DFT results

With r2SCAN, we obtain for Sn3Zn6Y2 [P-62m, no. 189] a permittivity at 633 nm (ε1) of 9.0 and a permittivity at 633 nm (ε2) of 42. With HSE06, we obtain for Rb2NaGaSb2 [Ibam] a calculated least direct gap of 1.36 eV, a calculated band gap with spin-orbit coupling of 1.11 eV and a calculated least direct gap with spin-orbit coupling of 1.19 eV.